Simulation summary

Q: What does r²SCAN give for As substituting for Ge in Y4SiGeS2 in I-4m2 (1 in 4)?
A: The DOS within ~0.4 eV of EF is 0.155 states/eV per atom.

Q: What does optB88-vdW give for nitrogen-site phosphorus in tetragonal Nb₈CN₄ in P4/mmm (25% P doping)?
A: The DOS within ~0.4 eV of EF is 0.693 states/eV per atom.

Task: estimate the GGA-PBEsol result for MgTaRh2 in P4/mmm.
Answer: DOS within ~0.4 eV of EF 0.722 states/eV per atom

Q: What does r²SCAN give for orthorhombic TiNb₃NiCu₃ in Pmm2?
A: The DOS within ~0.4 eV of EF is 0.712 states/eV per atom and the energy relative to the composition-weighted average of Ti₄NiCu₃ and Nb₄NiCu₃ in their Pmm2 forms is 2.354 meV/atom.

Q: What does r²SCAN give for palladium-site silver in orthorhombic PdAl₂ in Pnma (1 of 8 replaced)?
A: The DOS within ~0.4 eV of EF is 0.227 states/eV per atom.

Q: What does HSE06 give for a substitutional tungsten impurity in face-centered cubic Zr (1 of 27 replaced)?
A: The DOS within ~0.4 eV of EF is 1.170 states/eV per atom.

Q: What does r2SCAN+SOC give for zirconium-site tantalum (14-fold site) in hexagonal Zr₅Ga₄ in P6₃/mcm (1 of 20 replaced)?
A: The DOS within ~0.4 eV of EF is 0.825 states/eV per atom.

Task: estimate the r²SCAN result for orthorhombic SrHgPb in Cmc2₁.
Answer: DOS within ~0.4 eV of EF 0.231 states/eV per atom

Task: estimate the r²SCAN result for tetragonal MoMnNi₁₄ in P4/mmm.
Answer: DOS within ~0.4 eV of EF 1.020 states/eV per atom, spin polarisation near the Fermi level -51.26 % and largest local magnetic moment (spin contribution) 3.772 μ_B

Q: What does HISS give for nickel-site platinum (site 3 of 3) in trigonal PdNi₅ in P3̄m1 (20% Pt doping)?
A: The DOS within ~0.4 eV of EF is 0.320 states/eV per atom, the spin polarisation near the Fermi level is -25.50 %, the total spin moment ms of the cell is 4.987 μ_B and the largest local magnetic moment (spin contribution) is 1.327 μ_B.

Q: What does GGA-PBEsol give for germanium-site indium in hexagonal Hf₅Ge₃ in P6₃/mcm (1 of 12 replaced)?
A: The DOS within ~0.4 eV of EF is 0.499 states/eV per atom.

Task: estimate the r²SCAN result for gallium-site mercury in hexagonal UCoGa in P6̄2m (16.7% Hg doping) (remark: doubtful).
Answer: DOS within ~0.4 eV of EF 0.984 states/eV per atom, spin polarisation near the Fermi level 37.66 %, total spin moment ms of the cell 10.17 μ_B and largest local magnetic moment (spin contribution) 1.870 μ_B

Q: What does r2SCAN+SOC give for rhombohedral NiAu₃As₈ in R3̄?
A: The DOS within ~0.4 eV of EF is 0.404 states/eV per atom.

Q: What does AM05 give for monoclinic Zr₆C₃O₂ in C2/m?
A: The DOS within ~0.4 eV of EF is 0.308 states/eV per atom.

Task: estimate the GGA-PBEsol result for Sc3Co2Ga in P4/mmm.
Answer: DOS within ~0.4 eV of EF 0.566 states/eV per atom, spin polarisation near the Fermi level 9.44 % and largest local magnetic moment (spin contribution) 0.499 μ_B

Task: estimate the GGA-PBEsol result for monoclinic Ba₂AlTe₄ in P2₁/m (remark: doubtful).
Answer: DOS within ~0.4 eV of EF 0.029 states/eV per atom

Q: What does GGA-PBEsol give for LiRh4ZnGa2 in P4/mmm?
A: The DOS within ~0.4 eV of EF is 0.540 states/eV per atom.

Task: estimate the r2SCAN+D3(BJ) result for a neutral vacant titanium site (6-fold site) in hexagonal Ti₃InN₂ in P6₃/mmc (48-atom supercell).
Answer: DOS within ~0.4 eV of EF 0.482 states/eV per atom

Q: What does HSE06 give for Sb substituting for Ti in Ti2InN in P63/mmc (1 in 16)?
A: The DOS within ~0.4 eV of EF is 0.389 states/eV per atom.

Task: estimate the r²SCAN result for the neutral hydrogen interstitial in tetragonal CaYPd₅Ge₂ in P4/mmm (36-atom supercell).
Answer: DOS within ~0.4 eV of EF 0.427 states/eV per atom

Task: estimate the GGA-PBEsol result for hexagonal Mg₄IrPdIn₂ in P6̄m2.
Answer: DOS within ~0.4 eV of EF 0.441 states/eV per atom

Task: estimate the optB88-vdW result for yttrium-site zirconium (next to 3 P and 3 Te) in rhombohedral Y₈P₃Te₄Se in R3̄m (1 of 16 replaced).
Answer: DOS within ~0.4 eV of EF 0.387 states/eV per atom

Task: estimate the HSE06 result for La3Pt2CuIn3 in P-62m.
Answer: DOS within ~0.4 eV of EF 0.491 states/eV per atom

Task: estimate the HSEsol result for aluminum-site antimony (site 1 of 3) in orthorhombic MnAl₆ (1 of 24 replaced).
Answer: DOS within ~0.4 eV of EF 0.196 states/eV per atom